| crystal | symmetry | functional | result |
|---|---|---|---|
| PbRuF7 | P-1, triclinic | r2SCAN+rVV10 shifted to the HSE06 gap | photon energy hν at the 1 per micron onset of direct absorption 3.09 eV; calculated offset of the absorption onset above the band gap 0.06 eV; photon energy hν at the 10 per micron onset of direct absorption 3.28 eV; optical absorption coefficient for vertical transitions at a wavelength of 589 nm 0.00 per μm; limiting efficiency of a 0.5-micrometre-thick solar cell based on the direct absorption spectrum 3.5 % |
| Cs3PbHg2Cl9 | P-3m1 | r2SCAN+rVV10 | atomic volume 31.2 A^3/atom |